{"compound": "bixbyite diindium trioxide", "space_group": "Ia3̄", "system": "Mn substituting for In, charge 0, spin 2, on the In site with 6 O at a mean 2.19 Å, about C2 symmetry, nucleus: In with 6 O at 2.14 to 2.25 Å, 3.39 Å from the atom with the most spin, mean of 2 alike", "method": "HSE06", "remark": "the isotropic part lacks core polarization", "principal ¹¹⁵In hyperfine value (smallest in size) [MHz]": 6.77, "principal ¹¹⁵In hyperfine value (middle in size) [MHz]": 7.21, "principal ¹¹⁵In hyperfine value (largest in size) [MHz]": 8.50}
{"compound": "InGaZnO4", "space_group": "P2/m", "system": "vacancy of Zn, Ga and Zn ordered in rows, charge +1, spin 1/2, about C1 symmetry, nucleus: In with 6 O at 2.09 to 2.37 Å, 2.37 Å from the atom with the most spin", "method": "HSE06", "remark": "the state is in doubt; the isotropic part lacks core polarization", "principal ¹¹⁵In hyperfine value (smallest in size) [MHz]": -41.1, "principal ¹¹⁵In hyperfine value (middle in size) [MHz]": -61.5, "principal ¹¹⁵In hyperfine value (largest in size) [MHz]": -62.8}